DFT results

Within DFT-r2SCAN, monoclinic AsSSe$_2$Tl$_3$ in Cm is found to have a calculated band gap of 0.98 eV.
hexagonal InTe in P-6m2 was studied in PBE+D3(BJ), where its elastic constant C33 equals 32.53 GPa, its elastic constant C44 equals 11.09 GPa and its Poisson's ratio (Hill average) equals 0.260.
tetragonal CGeSn$_2$ in P-4m2 was studied in DFT-r2SCAN, where its density of states within about 0.2 eV of the Fermi level equals 0.097 states/eV per atom.
BaCl2 in P-62m (-1.5% uniaxial strain along [11-20]) was studied in DFT (LDA), where its calculated smallest direct gap equals 4.266 eV.
Within DFT-PBEsol, Ge5Sn7 in Pmm2 is found to have a formation energy of 0.04 eV/atom.
Within DFT-PBEsol, GeSi2N4 in Pm (-2.4% biaxial strain in the (100) plane) is found to have a calculated smallest direct gap of 3.499 eV.
rhombohedral Cl$_6$CrK$_3$Na in R-3m (at a pressure of 8 GPa) was studied in DFT-PBEsol, where its density of states within about 0.4 eV of the Fermi level equals 0.198 states/eV per atom, its spin polarisation near the Fermi level equals 99.97 % and its largest spin moment on one atom equals 3.553 μB.
Within DFT-PBEsol, orthorhombic ordered Zr$_{0.5}$Hf$_{0.5}$Si$_{0.5}$Ge$_{0.5}$ in Pmm2 is found to have a density of 8.556 g/cm³, a mean distance to the nearest neighbour of 2.718 Å, a lattice constant a of 3.902 Å, a lattice constant b of 7.544 Å, a lattice constant c of 4.884 Å and a mean distance from the Hf site to its 10 nearest neighbours of 2.920 Å.